Simulation summary

Task: estimate the r2SCAN result for ThFe2GeC (Cmcm).
Answer: lead of parallel spins over the best other order -178.4 meV per magnetic atom

Task: estimate the r2SCAN+U result for NiPtGeO$_{5}$ (P$\bar{1}$, No. 2).
Answer: lead of parallel spins over the best other order -2.8 meV per magnetic atom

Q: What does r2SCAN+rVV10 give for Zn2InCrS5 (P3m1)?
A: The lead of parallel spins over the best other order is -3 meV per magnetic atom.

Q: What does r2SCAN+U give for titanium(III) oxide (C2/m, No. 12)?
A: The lead of parallel spins over the best other order is -43 meV per magnetic atom.

Task: estimate the r2SCAN result for Mn4Ir2Pd4Si (I4mm).
Answer: lead of parallel spins over the best other order -213 meV per magnetic atom

Q: What does r2SCAN give for MnCoGa (I-4m2)?
A: The lead of parallel spins over the best other order is -185 meV per magnetic atom.

Q: What does r2SCAN+U give for CrV3O8 (P-1)?
A: The lead of parallel spins over the best other order is 7 meV per magnetic atom.

Q: What does r2SCAN+U give for Cu3Mg2AlO8 (P4332)?
A: The lead of parallel spins over the best other order is -3 meV per magnetic atom.

Q: What does r2SCAN+rVV10 give for TaNb3V2Se16S2 (Pm)?
A: The lead of parallel spins over the best other order is -15 meV per magnetic atom.

Task: estimate the r2SCAN result for BaBiMnFeO$_{5}$ (P4/nmm, No. 129).
Answer: lead of parallel spins over the best other order -307 meV per magnetic atom

Task: estimate the r2SCAN result for Cr2AuC (P63/mmc).
Answer: lead of parallel spins over the best other order -211 meV per magnetic atom

Task: estimate the r2SCAN+rVV10 result for Y2TaS5 (Pnma) (remark: the magnetic order is undecided).
Answer: lead of parallel spins over the best other order 1.5 meV per magnetic atom